Simulation summary

| crystal | symmetry | method | result |
|---|---|---|---|
| KRh2In9 | P6/mmm, hexagonal | r²SCAN | occupation n_5p per In atom 2.0; DOS-weighted average of E − EF over occupied In 5p states -3.18 eV |
| CoVSe4 | Pmn21, orthorhombic | r2SCAN+rVV10 | occupation n_3d per Co atom 7.7; DOS-weighted average of E − EF over occupied Co 3d states -2.20 eV; occupation n_3d per V atom 3.8; DOS-weighted average of E − EF over occupied V 3d states -2.53 eV; occupation n_4p per Se atom 4.3; DOS-weighted average of E − EF over occupied Se 4p states -3.46 eV |
| Ca2Bi4Sb | I4/mmm, tetragonal | r2SCAN+rVV10 | occupation n_5p per Sb atom 3.5; DOS-weighted average of E − EF over occupied Sb 5p states -2.98 eV |
| BaMgPt2Sn | I-4m2, tetragonal | r²SCAN | occupation n_5p per Ba atom 6.0; DOS-weighted average of E − EF over occupied Ba 5p states -13.43 eV; occupation n_5d per Pt atom 9.3; DOS-weighted average of E − EF over occupied Pt 5d states -3.20 eV; occupation n_5s per Sn atom 1.6; DOS-weighted average of E − EF over occupied Sn 5s states -7.66 eV |
| LaBN2 | P-1, triclinic | r²SCAN | occupation n_2p per N atom 4.0; nitrogen 2p band centre (filled states only, valence band top at zero) -2.46 eV |
| Sr3InBi3 | Pnma, orthorhombic | r2SCAN+rVV10 | occupation n_5s per In atom 1.2; DOS-weighted average of E − EF over occupied In 5s states -5.97 eV; occupation n_5p per In atom 2.0; occupation n_6s per Bi atom 1.8; DOS-weighted average of E − EF over occupied Bi 6s states -10.57 eV; occupation n_6p per Bi atom 4.4 |
| Sc4MnPt5 | P4/mmm, tetragonal | r²SCAN | occupation n_3d per Sc atom 1.8; DOS-weighted average of E − EF over occupied Sc 3d states -3.08 eV; occupation n_3d per Mn atom 5.4; DOS-weighted average of E − EF over occupied Mn 3d states -3.36 eV; occupation n_5d per Pt atom 9.0; DOS-weighted average of E − EF over occupied Pt 5d states -3.74 eV |
| C20H17NO2 | P1, triclinic | r2SCAN+rVV10 | occupation n_2p per N atom 3.6; nitrogen 2p band centre (filled states only, valence band top at zero) -4.41 eV |
| Sc2Pt4InGe | Amm2, orthorhombic | r²SCAN | occupation n_3d per Sc atom 1.8; DOS-weighted average of E − EF over occupied Sc 3d states -2.71 eV; occupation n_5d per Pt atom 9.0; DOS-weighted average of E − EF over occupied Pt 5d states -3.51 eV; occupation n_5s per In atom 1.2; DOS-weighted average of E − EF over occupied In 5s states -6.36 eV |
| SrCeInBr6 | P-31c, trigonal | r2SCAN+U | occupation n_4p per Br atom 5.5; bromine 4p band centre (filled states only, valence band top at zero) -2.31 eV |
| BaCdSbI | R-3m | r2SCAN+rVV10 | occupation n_5p per Sb atom 4.7; antimony 5p band centre (filled states only, valence band top at zero) -1.76 eV; occupation n_5p per I atom 5.7; iodine 5p band centre (filled states only, valence band top at zero) -2.56 eV |
| ordered Cd0.5Zn0.5S | Pmn21, orthorhombic | r²SCAN | occupation n_4d per Cd atom 10; cadmium 4d band centre (filled states only, valence band top at zero) -7.70 eV; occupation n_3d per Zn atom 10; zinc 3d band centre (filled states only, valence band top at zero) -6.12 eV; occupation n_3p per S atom 5.2; sulfur 3p band centre (filled states only, valence band top at zero) -2.32 eV |
| K2MoO3(SeO3) | P21/c, monoclinic | r²SCAN | occupation n_2p per O atom 4.8; oxygen 2p band centre (filled states only, valence band top at zero) -2.14 eV |
| Cs2CaCdI6 | P-3m1, trigonal | r2SCAN+rVV10 | occupation n_5p per Cs atom 6.0; cesium 5p band centre (filled states only, valence band top at zero) -7.55 eV; occupation n_4d per Cd atom 10; cadmium 4d band centre (filled states only, valence band top at zero) -7.78 eV; occupation n_5p per I atom 5.6; iodine 5p band centre (filled states only, valence band top at zero) -1.26 eV |
| CuAu6Al | Cmmm, orthorhombic | r²SCAN | occupation n_3d per Cu atom 9.8; DOS-weighted average of E − EF over occupied Cu 3d states -2.34 eV; occupation n_5d per Au atom 9.7; DOS-weighted average of E − EF over occupied Au 5d states -4.78 eV; occupation n_3p per Al atom 2.6; DOS-weighted average of E − EF over occupied Al 3p states -4.45 eV |
| Sr2YCoO6 | I4/mmm, tetragonal | r2SCAN+U | occupation n_4d per Y atom 1.4; yttrium 4d band centre (filled states only, valence band top at zero) -2.80 eV; occupation n_3d per Co atom 6.7; cobalt 3d band centre (filled states only, valence band top at zero) -5.09 eV; occupation n_2p per O atom 5.0; oxygen 2p band centre (filled states only, valence band top at zero) -2.19 eV |
| Ti3NbGa | P21/m, monoclinic | r²SCAN | occupation n_4p per Ga atom 2.6; DOS-weighted average of E − EF over occupied Ga 4p states -2.51 eV |
| Y2In2Ga | C2/m, monoclinic | r²SCAN | occupation n_4d per Y atom 2.0; DOS-weighted average of E − EF over occupied Y 4d states -1.69 eV; occupation n_5s per In atom 1.1; DOS-weighted average of E − EF over occupied In 5s states -5.80 eV; occupation n_5p per In atom 2.2; DOS-weighted average of E − EF over occupied In 5p states -2.42 eV |
| Li6CuB4O10 | P1, triclinic | r2SCAN+U | occupation n_3d per Cu atom 9.2; copper 3d band centre (filled states only, valence band top at zero) -3.20 eV; occupation n_2p per B atom 1.1; boron 2p band centre (filled states only, valence band top at zero) -4.89 eV; occupation n_2p per O atom 5.1; oxygen 2p band centre (filled states only, valence band top at zero) -3.14 eV |
| Sc3Pd | Immm | r²SCAN | occupation n_3d per Sc atom 1.8; DOS-weighted average of E − EF over occupied Sc 3d states -1.26 eV; occupation n_4d per Pd atom 9.3; DOS-weighted average of E − EF over occupied Pd 4d states -3.78 eV |
| AuRhSe2 | R-3m | r²SCAN | occupation n_5d per Au atom 9.6; gold 5d band centre (filled states only, valence band top at zero) -3.24 eV; occupation n_4d per Rh atom 8.0; rhodium 4d band centre (filled states only, valence band top at zero) -2.63 eV; occupation n_4p per Se atom 4.4; selenium 4p band centre (filled states only, valence band top at zero) -3.76 eV |
| GaGeS3 | C2/m | r2SCAN+rVV10 | occupation n_3p per S atom 4.5; sulfur 3p band centre (filled states only, valence band top at zero) -2.98 eV |
| Ba4As2Cl | R-3m, rhombohedral | r2SCAN+rVV10 | occupation n_5p per Ba atom 6.0; DOS-weighted average of E − EF over occupied Ba 5p states -14.26 eV; occupation n_4s per As atom 1.8; DOS-weighted average of E − EF over occupied As 4s states -9.66 eV; occupation n_4p per As atom 5.0; DOS-weighted average of E − EF over occupied As 4p states -1.74 eV |
| GdCoSi2 | Cmcm, orthorhombic | r²SCAN | occupation n_5d per Gd atom 2.3; DOS-weighted average of E − EF over occupied Gd 5d states -2.88 eV; occupation n_4f per Gd atom 7.0; DOS-weighted average of E − EF over occupied Gd 4f states -4.88 eV; occupation n_3d per Co atom 8.1; DOS-weighted average of E − EF over occupied Co 3d states -1.70 eV |